Computed values

SnGeSe2, sheet, +2.4% biaxial strain in its plane; LAK; electron band mass: 0.23 m0
Mg$_3$GeO$_4$ (Cm); r²SCAN+rVV10; electron band mass: 0.48 m0